| Crystal | Space group | Case | experiment | Method | B$_0$ [GPa] |
|---|---|---|---|---|---|
| β-silicon nitride | - | initial space group P63/m | bulk modulus = 220 GPa (β, ceramic, isotropic polycrystal) | DFT-PBE | 233 |
| rock-salt indium nitride | - | with the lattice vectors of ScN | InN (rock-salt, Fm-3m): bulk modulus = 163 GPa (high-pressure phase, zero-pressure value, energy-dispersive XRD) | MACE-MPA-0 (machine-learned potential) | 321 |
| ZrSnGe$_2$O$_8$ | Cmmm | - | - | DFT-PBEsol | 214 |
| MgNiF$_4$ | Cmmm | - | - | PET-OMat-S (machine-learned potential) | 99 |